First-principles data

HSE06 gives Ca7CuV4O12 (P3m1) a largest atomic moment of 2.23 μB, a magnetisation of 0.00 T and a lead of parallel spins over the best other order of -69 meV per magnetic atom. r2SCAN+rVV10, with faces that a learned potential relaxed and DFT didn't predicts that Cu2MgGeSe4 (I-4) has a formation energy of a 5 nm particle, from slabs that a learned potential relaxed and DFT didn't of -0.448 eV per atom. r2SCAN+rVV10 gives the (110) surface of MgHg2CdTe4 (I-42m) a surface energy of 0.33 J/m2. r2SCAN predicts that ordered Ga0.5Al1.5O3 (#7) has a density of 4.78 g/cm³, an energy above competing phases of 99 meV/atom and a cohesive energy of 5.97 eV/atom. derived from HSE06, and from the study of self-trapping (r2SCAN, with the carrier's self-interaction removed), with any spin-orbit correction gives Ca3MoO6 (#148) a calculated band gap, with any spin-orbit shift, less the depth of the self-trapped electron's level of 2.56 eV. derived from HSE06, and from the study of self-trapping (r2SCAN+rVV10, with the carrier's self-interaction removed), with any spin-orbit correction gives Na2Si25C24H15I (#1) a calculated band gap, with any spin-orbit shift, less the depth of the self-trapped hole's level of 0.79 eV. r2SCANh gives Ag15Pd2Ir15S32 (#6) a formation energy of -0.44 eV/atom. r2SCAN predicts that Ni2CuZn2Ga (#123) has a density of 8.81 g/cm³, an energy above competing phases of 15 meV/atom, a cohesive energy of 3.41 eV/atom and a states at Fermi level of 0.39 per eV per atom. r2SCAN predicts that Ca5Al6V4O24 (#98) has a formation energy of -3.13 eV/atom. r2SCAN gives Ca2Th3Hf5N10 (#12) (without spin polarization) a formation energy of -1.79 eV/atom. r2SCAN+rVV10 gives Ti13W2O32 (#5) a formation energy of -3.17 eV/atom. r2SCAN+D3 predicts that PtSbI (Pmmn) has a formation energy of -0.37 eV/atom. vdW-DF3-opt2 predicts that InGa2Se3 (#162) has a formation energy of -0.51 eV/atom. the study of a defect in DD-RSH-CAM (with r2SCAN+rVV10's lattice and size correction) predicts that hydrogen in an interstitial position (H_i) in HfSnO4 (#30) has an interstitial hydrogen's donor level below the conduction-band bottom, by DD-RSH-CAM of 0.45 eV, a defect's acceptor level by DD-RSH-CAM, above the valence-band top of 5.70 eV, a defect's deepest level by DD-RSH-CAM, from the nearer band edge of 0.45 eV and a formation energy of interstitial H⁺ at the valence-band top, from H2 gas, by DD-RSH-CAM of -3.39 eV. r2SCAN+rVV10 predicts that La9C48O8 (#164) has a formation energy of -0.80 eV/atom. HSE06 gives HgAlSiAs3 (#21) a calculated band gap of 0.75 eV. r2SCAN+rVV10 gives CaPb2O3 (#62) a net magnetic moment of 0.00 μB/atom. r2SCAN gives Cu5SeS3 (#160) a density of 5.37 g/cm³, an energy above competing phases of 5 meV/atom, a cohesive energy of 3.68 eV/atom and a states at Fermi level of 0.59 per eV per atom. r2SCAN gives Ga4As2O9 (001) (#53) a surface energy of 0.80 J/m2. r2SCAN predicts that Mg2CoNiIr2 (Cmcm) has a net magnetic moment of 0.00 μB/atom. DD-r2SCANH with spin-orbit coupling predicts that (CO2)(TeF6) (#10) has a calculated band gap of 8.82 eV. r2SCAN+U+rVV10 gives PbCu2O3 (#12) a net magnetic moment of 0.00 μB/atom. HSEsol gives Cu2BeGeTe4 (#82) a calculated band gap of 0.77 eV. r2SCAN gives BeCoAlO4 (111) (#62) (without spin polarization) a surface energy of 2.10 J/m2. r2SCANh predicts that Ag15CuNbP15N32 (#1) has a density of 6.26 g/cm³ and an energy above competing phases of 122 meV/atom. r2SCAN predicts that Na2Mo2S3 (#2) has a net magnetic moment of 0.00 μB/atom. r2SCAN gives Sr2Nb2O7 (strontium pyroniobate) (#36) a shear modulus of 62 GPa and a Young's modulus of 155 GPa. HSE06 predicts that K3VSe4 (Pnma) has a calculated least direct gap of 2.07 eV and a calculated band gap with spin-orbit coupling of 2.05 eV. r2SCAN+rVV10 gives Cs2MgP2S6 (#14) a density of 3.05 g/cm³, an energy above competing phases of -57 meV/atom and a cohesive energy of 3.73 eV/atom. r2SCAN+rVV10 gives MoTe6O6F30 (#2) a net magnetic moment of 0.00 μB/atom. r2SCAN predicts that Fe7CoN2 (Fm-3m) has a largest atomic moment of 3.12 μB, a magnetisation of 2.25 T, a size of the spin polarisation at Fermi level of 76 % and a lead of parallel spins over the best other order of 78 meV per magnetic atom. r2SCAN gives Sc2CoGe6 (#38) a calculated band gap of 0.00 eV.